Calculated properties

formula	space group	case	functional	result	measured
TlBiSeTe	R3m	-	PET-OMat-S (machine-learned potential)	cell volume per atom 33.7 Å3/atom	-
manganese distannide	I4/mcm	point defect Mo_Mn, 25% Mo doping	GGA-PBE	density of electronic states g(E) within roughly 0.4 eV on either side of the Fermi level 0.673 states/eV per atom; DOS spin polarization near E_F -9.77 %; cell spin magnetic moment 6.937 Bohr magnetons; highest spin moment of any atom 2.744 Bohr magnetons	-
chalcopyrite lithium indium telluride	I-42d	neutral point defect Li_In, supercell size: 32 atoms	HSE	computed max. energy gap near E_F 2.108 eV; computed highest occupied to lowest unoccupied eigenvalue gap 0.000 eV	undoped LiInTe2 (tetragonal, I-42d): band gap 1.5 eV (direct)
rock-salt zirconium mononitride(001) surface	Fm-3m	13.8 Å thin film	GGA-PBEsol	workfunction 2.39 eV	ZrN (Fm-3m): work function 3.9 eV